Computed values

At the PBEsol on HSE06 geometries level, the Be-Sc pair (Be_Al–Sc_Al) in wurtzite AlN (charge +1, spin 1, about C1 symmetry, nucleus: Sc with 4 N at 2.02 to 2.14 Å, part of the defect, 3.77 Å from the atom with the most spin) (remark: transition-metal guests' couplings missed their lab check; not a gapped ground state in this method) shows a Fermi contact hyperfine coupling of ⁴⁵Sc of 8.55 MHz and an anisotropic hyperfine constant b of ⁴⁵Sc (A∥ = a + 2b) of 10.1 MHz.
According to PBEsol on HSE06 geometries, the Sc-Sc pair (Sc_Si–Sc_Si) in 4H-SiC (4H polytype, charge -1, spin 1/2, on the quasi-cubic site of Si and the quasi-cubic site of Si, about C1 symmetry, nucleus: Sc with 4 C at 2.09 to 2.14 Å, part of the defect, 2.09 Å from the atom with the most spin) (remark: transition-metal guests' couplings missed their lab check) has a Fermi contact hyperfine coupling of ⁴⁵Sc of -8.33 MHz and an anisotropic hyperfine constant b of ⁴⁵Sc (A∥ = a + 2b) of 23.7 MHz.
At the HSE06 level, the Sc-Ti pair (Sc_Zr–Ti_Zr) in m-ZrO2 (charge 0, spin 1/2, about C1 symmetry, nucleus: Sc with 7 O at 2.12 to 2.34 Å, part of the defect, 2.19 Å from the atom with the most spin) (remark: transition-metal guests' couplings missed their lab check; a lower, rearranged state exists) shows a Fermi contact hyperfine coupling of ⁴⁵Sc of -12.3 MHz and an anisotropic hyperfine constant b of ⁴⁵Sc (A∥ = a + 2b) of 0.64 MHz.